We ran DFT-r2SCAN on trigonal Pt2YO6 (space group #162) and found that its bandwidth of hyperbolic dispersion is 0.00 eV and its mean imaginary part of the interband dielectric function from 800 to 2500 nm is 3.0. When monoclinic Sc4AsSe2S (space group #10) is calculated with DFT-r2SCAN, the bandwidth of hyperbolic dispersion is 0.00 eV and the mean imaginary part of the interband dielectric function from 800 to 2500 nm is 12. When tetragonal GaNiCa (space group #129) is calculated with DFT-r2SCAN, the bandwidth of hyperbolic dispersion is 0.00 eV and the mean imaginary part of the interband dielectric function from 800 to 2500 nm is 23. We ran DFT-r2SCAN on tetragonal Cu3Pd12Nb (space group #123) and found that its bandwidth of hyperbolic dispersion is 0.00 eV and its mean imaginary part of the interband dielectric function from 800 to 2500 nm is 71.